optB88-vdW//r²SCAN+rVV10 run on amorphous Si3N4 with 4.3 NH2 and 4.3 NH per nm², reaction Mo(CO)6 → MoC6O6(NH2)* (in which the surface's Si-N bond parts, with what it took from the surface in brackets) at a full inhibitor layer of butylamine (bound by BuNH2 → C4H11N*; 1.7 per nm²), 1.16 nm² cell (remark: not checked against measurements; its edge-sharing tetrahedra may be unusually reactive; one patch of a glass that a learned potential made; the slab has a lower form) finished: energy of the transition state with respect to the separated reactants = 0.42 eV, activation barrier from the adsorbed state = 1.20 eV, ETS(inhibited) − ETS(uninhibited), each at its best site = -0.48 eV, reaction energy with the products still adsorbed, referenced to the separated reactants = -0.75 eV